Calculated properties

MgZnSe2 in P-4m2, tetragonal, As_Mg center, ordered alloy by DD-RSH-CAM => d_min(As–Se), q = +3 2.35 angstrom, off-center displacement of As (charge state +3) 0.01 angstrom, d_min(As–Se), q = +2 2.46 angstrom, off-center displacement of As (charge state +2) 0.01 angstrom, d_min(As–Se), q = 0 2.53 angstrom, off-center displacement of As (charge state 0) 0.68 angstrom